Simulation summary

Li7Nb12O24 (space group P-1) was studied in r2SCAN, where its Bader partial charge averaged over Li sites equals 0.91 e, its Bader partial charge averaged over Nb sites equals 2.00 e and its Bader partial charge averaged over O sites equals -1.26 e. Within r2SCAN, monoclinic Zn3Pd2Mg2 (space group C2/m, No. 12) is found to have a Bader partial charge averaged over Mg sites of 1.55 e, a Bader partial charge averaged over Pd sites of -1.44 e and a Bader partial charge averaged over Zn sites of -0.07 e. Within r2SCAN, monoclinic PdCoSb4 (space group P2/m, No. 10) is found to have a Bader partial charge averaged over Co sites of -0.27 e, a Bader partial charge averaged over Pd sites of -0.55 e and a Bader partial charge averaged over Sb sites of 0.20 e. orthorhombic CuCN2 (space group Cmcm, No. 63) was studied in r2SCAN, where its Bader partial charge averaged over Cu sites equals 1.11 e, its Bader partial charge averaged over C sites equals 1.77 e and its Bader partial charge averaged over N sites equals -1.44 e.